Calculated properties

Ba5PbS6 (space group C2/m) | r2SCAN+rVV10 shifted to the HSE06 gap | threshold energy for direct absorption of 1 per micrometer 3.38 eV | calculated offset of the absorption onset above the band gap 0.31 eV | threshold energy for direct absorption of 10 per micrometer 3.97 eV | direct absorption coefficient at 589 nm 0.00 per μm | ideal solar cell efficiency η (thickness L = 0.5 μm, direct absorption) 1.8 %
FeO6TaZr (space group P42nm) | HSE06 | calculated minimum direct energy gap 3.66 eV | calculated SOC-corrected band gap 3.59 eV
K2Pu2Cl7 (space group Cmmm) | r2SCAN+rVV10 | ΔEf -2.4 eV/atom
BrF2In (space group C2/m) | r2SCAN+rVV10 | modulus of the bromine nuclear quadrupole coupling e²Qq/h 222 MHz | highest NQR transition frequency for Br 113 MHz | electric field gradient Vzz at F 7.90 ×10²¹ V/m² | (Vxx − Vyy)/Vzz at the F site 0.92